{"formula": "Ta2Ni2GeSi", "sg": "Pmc21", "case": "Al substituting for Si, 1 in 4", "xc": "r²SCAN", "electronic density of states near the Fermi level (within about 0.4 eV) [states/eV per atom]": 0.557}